Simulation summary

crystal; symmetry; case; method; remark; γ_surf [J m⁻²]
rock-salt TiN; Fm-3m; (110) surface, 10.5 Å film; PBEsol; doubtful: it includes the strain energy of another functional's geometry; 2.97
Hg2STe; P3m1; (11-20) surface, 4.4 Å film; MACE-MPA-0 (machine-learned potential); -; 0.04
Cr2CN; P-3m1; (0001) surface, 8.1 Å film; PBEsol; -; 0.76
Sr2Pt2Cd; Immm; (100) surface, 6.8 Å film; r2SCAN; doubtful: it includes the strain energy of another functional's geometry; 0.81